First-principles data

m-HfO2, defect pair of Hf-site Nb and Hf-site Y, charge -1, spin 1/2, about C1 symmetry, nucleus: Hf with 7 O at 2.01 to 2.28 Å, 3.4 Å from the atom with the most spin; PBEsol on HSE06 geometries (remark: hardly checked against measurements for such a metal; the isotropic part lacks core polarization); isotropic hyperfine coupling constant of ¹⁷⁷Hf 4.89 MHz; axial part (A∥ − A_iso)/2 of the ¹⁷⁷Hf hyperfine tensor 0.58 MHz
GaN in P63mc, Na on Ga's site at the threading edge (a-type) dislocation, Burgers vector 1/3⟨11-20⟩, line along [0001], glide plane (1-100), core structure: 8 ring, one defect per 10.4 Å of line; dielectric-dependent r2SCAN hybrid on r2SCAN geometries (remark: the same calculation in r2SCAN missed its lab check in Si; the clean core has a lower form, which was corrected for; the core shifts or is rebuilt, so it depends on the defects' spacing); defect–dislocation interaction energy at E_F = E_g/2 above the VBM, attraction counted as positive, charge -1 at the core and -2 in bulk 2.76 eV
m-ZrO2, Zr-site W, Q = 0, S = 1, ~C1; DD-PBE0 on HSE06 geometries; integrated spin density summed over all O sites 0.42 electrons; integrated spin density summed over all W sites 1.49 electrons; integrated spin density summed over all Zr sites 0.09 electrons
Mo(NH2)(CO)4* dissociation to Mo(CO)4* + NH2* on β-Mo2N(001) (Mo/N termination); harmonic transition-state theory on optB88-vdW//rev-vdW-DF2 (remark: the same calculation in rev-vdW-DF2 missed its lab check on barriers; a bond is so stretched that an adsorbate may be little more than its pieces; a ligand is bound by another atom than usual); log10 of the site-normalized backward rate constant in s⁻¹ at unit coverages, 300 °C 10.4
Si(100)-(2×1) passivated with one Br per dimer atom (two per dimer), etch step (*Si)2SiBr2 + Br(g) → (*Si)SiBr3 + *Si• (Br• breaking the Si-Si back bond; once the site has reacted with 1 Br2), surface unit cell of 1.18 nm²; r2SCAN+rVV10 (remark: this method missed its lab check on barriers; includes the strain of a crowded layer; its electronic state is in doubt; one ligand starts as a bridge to another atom; other bonds change too; semilocal DFT tends to lower or remove radicals' barriers); backward reaction barrier 1.52 eV
4H-SiC in P63mc, Ga on Si's site next to S on C's site, 4H polytype, charge +1, on the Si site with 4 C at 1.89 to 1.90 Å and the C site with 4 Si at 1.89 Å, atom: Ga with 3 C at 1.94 to 1.95 Å and 1 S at 2.27 Å, part of the defect; PBEsol ΔSCF on r2SCAN geometries (remark: such values missed their lab check, which had only other elements); ΔE_B(Ga 2p) relative to Ga_Si (q = -1) 1.35 eV
sixfold-coordinated site on ScF3(100), ligand transfer F* + BCl3 → Cl* + BFCl2, which hands Cl to a top Sc atom (originally bonded to 6 F), surface unit cell of 1.62 nm²; transition-state theory on HSE06-D3(BJ)//r2SCAN+rVV10 (remark: r2SCAN+rVV10 missed its lab check on barriers; the products lie above the transition state); log10 k (k in s⁻¹) at 150 °C, starting from the adsorbed state 9.0; log10 k (k in s⁻¹) at 250 °C, starting from the adsorbed state 9.8; log10 k (k in s⁻¹) at 350 °C, starting from the adsorbed state 10.3
Ru(0001)-(2×2) with 0.25 ML of O in hcp sites, C atom (in C8H20N2Si; bonded to 2 H, N and C; C-N 1.50 Å, C-C 1.52 Å; one of 2 alike) of reacted SiH2(NEt2)2 (split into C8H20N2Si (on O and Ru) and 2 × H (on Ru)), adsorbate coverage of 0.57 per nm²; PBEsol ΔSCF on r2SCAN+rVV10 geometries (remark: its lab check passed, but had no case like this; other products may be lower); C 1s binding energy (referenced to the Fermi level, calibrated to one measured line) 285.38 eV
the reaction H2* → 2 H* on Al-terminated γ-TiAl(110) precovered with 11.0 Cl per nm², 1.37 nm² cell; RPBE//rev-vdW-DF2 (remark: the layer has a lower arrangement that the search missed; the barrier may be too high, as the path starts above the reactants' lowest state; the surface itself rearranges; counts from the reactant's rearranged layer; the top may be too high, as its layer is in a higher form than the reactant's; may include a further rebuilding of the surface; the layer is metastable; the saddle is mainly another motion than the bond's breaking); transition-state energy relative to the gas-phase reactant 1.92 eV
amorphous GaZnO_x (Ga/Zn = 5/1), O atom (bonded to 2 Ga and 1 Zn; 3.11 Å from the defect) at interstitial H (charge -1; as H on metal; nearest metals Ga at 1.6 Å, Ga at 2.3 Å, Ga at 2.6 Å, Ga at 3.0 Å and Ga at 3.2 Å); r²SCAN (remark: not checked against measurements; a learned potential made the glass; usually not the lowest form at this charge; without the cell's charged background, about 0.2 eV higher per unit of positive charge; with the core hole its sign may differ); initial-state oxygen 1s core-electron binding energy minus its mean value in the film without defects -0.59 eV; initial-state O 1s core-level binding energy shift relative to the same atom in the defect-free structure -0.27 eV
O vacancy near the interfaces of Hf0.5Zr0.5O2 over SiO2 on Si(001), 2.2 Å deep in a-SiO2 on the lower Si(001) face, interface 4, 2 Si neighbours; TASK (remark: one site in one model; one charge is only metastable; a nearby site is lower; a lower state of another sort isn't counted; the same calculation in HSE06 missed its lab check); defect level (+2/+1) above E_V of silicon -0.84 eV
rutile TiO2 in P42/mnm, Cr on Ti's site, charge 0, spin 1, about C2 symmetry, nucleus: O with 2 Ti at 1.90 to 1.91 Å and 1 Cr at 2.08 Å, 2.08 Å from the atom with the most spin; PBEsol on HSE06 geometries; isotropic ¹⁷O hyperfine constant A_iso 1.64 MHz; anisotropic ¹⁷O hyperfine coupling constant b (A∥ = a + 2b) 0.55 MHz; ¹⁷O NQCC -2.12 MHz; site spin magnetisation (Voronoi-cell integration) -0.002 electrons
AuAl2 in Fm-3m, No. 225, unsupported nanowire of diameter 0.96 nm with its axis along [100], made, 24-atom Al16Au8 repeat unit, axial transport at 300 K; RPBE on rescaled r2SCAN geometries (remark: not checked against measurements); conductance in the ballistic limit (Fermi energy shifted by -0.2 eV) 6.63 G₀; conductance in the ballistic limit (Fermi energy shifted by -0.1 eV) 4.96 G₀; conductance in the ballistic limit (Fermi energy shifted by +0.1 eV) 4.28 G₀; conductance in the ballistic limit (Fermi energy shifted by +0.2 eV) 3.25 G₀
SiO2 on Si(110), interstitial H (charge +1; 1.7 Å into the Si from the interface; nearest its centre are H at 0.0 Å, Si at 1.6 Å and Si at 1.6 Å) in a stack; PBEsol on HSE06 geometries (remark: atoms' shifts narrowly missed their lab check; one small model of the interface); defect-induced Si 2p BE shift in the initial-state approximation (one atom, 3.0 Å from the defect center) 0.44 eV; defect-induced Si 2p BE shift in the initial-state approximation (one atom, 3.2 Å from the defect center) 0.56 eV; defect-induced Si 2p BE shift in the initial-state approximation (one atom, 3.3 Å from the defect center) 0.39 eV; defect-induced ΔE_B(Si 2p) (initial state, averaged over 2 atoms 3.4 Å from the defect center) 0.39 eV; defect-induced Si 2p BE shift in the initial-state approximation (one atom, 3.5 Å from the defect center) 0.37 eV; defect-induced Si 2p BE shift in the initial-state approximation (one atom, 3.7 Å from the defect center) 0.56 eV
Ir in Fm-3m, No. 225, (111) cleavage through a layer of substitutional Mg on Ir sites, Mg coverage 3.91 atoms nm⁻² or 1 per 4 primitive 1×1 cells, no net cell charge, cleavage through a 2.22 Å interlayer gap; RPBE on rescaled r2SCAN geometries (remark: the same calculation in r2SCAN missed its lab check); E_seg per Mg atom (bulk → relaxed cleavage surface, negative values weaken cohesion) -0.25 eV; relaxed (W_sep − W_sep,pure)/W_sep,pure -3.7 %
Si2CN4 in Aea2, Ti on C's site; DD-RSH-CAM (remark: a further charge may be stable; the carriers may be the host's own; a charge may not be stable; this method missed its lab check); highest thermodynamically stable charge state 2 e; lowest stable net charge -4 e